With r²SCAN + SOC, we obtain for electrons in Ti$_2$Ni$_2$AlSb (I-42d) (remark: The undoped crystal's own electrons and holes change the coefficient by 10 μV/K or more up to 10¹⁸ per cm³ at 600 K and up to 10¹⁹ at 900 K, and the second set's often at heavier doping and lower temperature too. Those values hang on the gap, and on giving electrons and holes the same relaxation time. HSE06 gives these bands a gap of 0.79 eV) a Seebeck coefficient at 300 K and a carrier concentration of 1e+18 cm⁻³ of -593 uV/K, a Seebeck coefficient at 300 K and a carrier concentration of 1e+19 cm⁻³ of -396 uV/K, a Seebeck coefficient at 300 K and a carrier concentration of 1e+20 cm⁻³ of -210 uV/K and a Seebeck coefficient at 300 K and a carrier concentration of 1e+21 cm⁻³ of -63 uV/K.
With r²SCAN + SOC, we obtain for electrons in zinc metavanadate (ZnV$_2$O$_6$) (P-1) a Seebeck coefficient at 300 K and a carrier concentration of 1e+18 cm⁻³ of -692 uV/K, a Seebeck coefficient at 300 K and a carrier concentration of 1e+19 cm⁻³ of -494 uV/K, a Seebeck coefficient at 300 K and a carrier concentration of 1e+20 cm⁻³ of -297 uV/K and a Seebeck coefficient at 300 K and a carrier concentration of 1e+21 cm⁻³ of -119 uV/K.
With r²SCAN + SOC, we obtain for electrons in BaAl2Te2Se2 (Cccm) a Seebeck coefficient at 300 K and a carrier concentration of 1e+18 cm⁻³ of -389 uV/K, a Seebeck coefficient at 300 K and a carrier concentration of 1e+19 cm⁻³ of -200 uV/K, a Seebeck coefficient at 300 K and a carrier concentration of 1e+20 cm⁻³ of -63 uV/K and a Seebeck coefficient at 300 K and a carrier concentration of 1e+21 cm⁻³ of -41 uV/K.
Calculations on electrons in ZrSn$_2$O$_6$ (P-31m) with r²SCAN + SOC yield a Seebeck coefficient at 300 K and a carrier concentration of 1e+18 cm⁻³ of -377 uV/K, a Seebeck coefficient at 300 K and a carrier concentration of 1e+19 cm⁻³ of -189 uV/K, a Seebeck coefficient at 300 K and a carrier concentration of 1e+20 cm⁻³ of -60 uV/K and a Seebeck coefficient at 300 K and a carrier concentration of 1e+21 cm⁻³ of -78 uV/K.